Formula  Space group  Method  Result
HfTi2AlC  P4/mmm  DFT (r2SCAN)  elastic constant (C11) 307 GPa; elastic constant (C12) 89.0 GPa; elastic constant (C13) 76.8 GPa; elastic constant (C33) 334 GPa; elastic constant (C44) 74.6 GPa; elastic constant (C66) 98.4 GPa
MgCoF6  P-31c  r2SCAN+U  elastic constant (C11) 85.4 GPa; elastic constant (C12) 21.7 GPa; elastic constant (C13) 31.8 GPa; elastic constant (C33) 128 GPa; elastic constant (C44) 50.5 GPa; elastic constant (C15) -8.8 GPa